Computed values

BaLaCuTe3 in Cmcm
functional: r2SCAN+rVV10
magnetization M: 0.00 μ_B/atom

NiAs-type titanium monoantimonide
functional: PBEsol
magnetization M: 0.00 μ_B/atom

Tl2Ba2Ca3Cu4O12 in I4/mmm
functional: r2SCAN+rVV10
magnetization M: 0.00 μ_B/atom

Ti3AlN in Cmcm
functional: LDA
magnetization M: 0.00 μ_B/atom

ilmenite-type manganese metagermanate
functional: r2SCAN+U+rVV10
magnetization M: 0.00 μ_B/atom

rhombohedral gadolinium yttrium oxide (Gd₃YO₆) in R-3
functional: HSE06
magnetization M: 0.00 μ_B/atom

hexagonal Th₆MnTl₂ intermetallic in P-62m
functional: r2SCAN
magnetization M: 0.00 μ_B/atom

MnGe2Se4 in C2/m
functional: HSE06+D3
magnetization M: 0.00 μ_B/atom

rhombohedral zinc indium gallium oxide (Zn₈InGa₁₅O₃₂) in R-3m
functional: r2SCANh
magnetization M: 0.00 μ_B/atom

LaMgAg in P-62m
functional: r2SCAN
magnetization M: 0.00 μ_B/atom

HfNi4As2 in P42/mnm
functional: r2SCAN
magnetization M: 0.00 μ_B/atom

cubic HfTaRu₂ intermetallic in Fm-3m
functional: r2SCAN
remark: the magnetic order is undecided
magnetization M: 0.08 μ_B/atom

trigonal gold gallium antimonide (Au₄Ga₃Sb₃) in P3m1
functional: r2SCAN
magnetization M: 0.00 μ_B/atom

orthorhombic RuZnLaSr₃O₈ in Amm2
functional: r2SCAN
magnetization M: 0.00 μ_B/atom

NaTl-type ZnLi in Fd-3m
functional: PBEsol
magnetization M: 0.00 μ_B/atom

triclinic Cd₃Re(H₂PO₃)₈·4H₂O in P1
functional: r2SCAN
remark: the magnetic order is undecided
magnetization M: 0.02 μ_B/atom

tetragonal hafnium nickel germanide (HfNi₁₅Ge₄) in P4/mmm
functional: r2SCAN
remark: the magnetic order is undecided
magnetization M: 0.02 μ_B/atom

monoclinic BaPt₂Ga₂ intermetallic in P2₁/c
functional: r2SCAN
magnetization M: 0.00 μ_B/atom

monoclinic As₄Te₅Se in Cm
functional: r2SCAN+rVV10
magnetization M: 0.00 μ_B/atom

TiNb12Sn3 in Pmmm
functional: r2SCAN
magnetization M: 0.00 μ_B/atom

tetragonal holmium gallium antimonide (Ho₂GaSb₄) in P-4m2
functional: r2SCAN+rVV10
remark: 4f moments left out
magnetization M: 0.00 μ_B/atom

MnNi4Ga3 in R-3m
functional: r2SCAN
magnetization M: 0.57 μ_B/atom

monoclinic BaPtP₂O₈ in C2/m
functional: r2SCAN+rVV10
magnetization M: 0.00 μ_B/atom

triclinic Ti₁₆Fe₁₂ZnCa₃O₄₈ in P1
functional: r2SCAN+U
remark: the magnetic order is undecided
magnetization M: 0.60 μ_B/atom